Calculated properties

La3V4Fe3 in #164
functional: DFT-r2SCAN
mass density: 6.07 g/cm3
E_hull (compound itself excluded from the hull): 134 meV atom⁻¹
atomisation energy per atom: 4.39 eV per atom
density of states at the Fermi level: 0.82 per eV per atom

CoMoN2 in P63/mmc
functional: DFT-HSE06
calculated VBM–CBM gap: 1.02 eV

MnFe3In3GaO12 in #194
functional: r²SCAN+U
remark: the magnetic order is undecided
net magnetization: 0.00 μB/atom

(103) Y2Rh2IrAuHg2 surface in #47
functional: r²SCAN+rVV10
work function φ: 4.05 eV

Au2IrWSe6 in #11
functional: r²SCAN+rVV10
net magnetization: 0.00 μB/atom

Ba2Mn(OH)6 in #14
functional: r²SCAN+U
net magnetization: 0.00 μB/atom

YBi2OsO7 in #38
functional: DFT-r2SCAN
net magnetization: 0.00 μB/atom

CaBe5P4 in P2/m
functional: DFT-r2SCAN
heat of formation: -0.58 eV per atom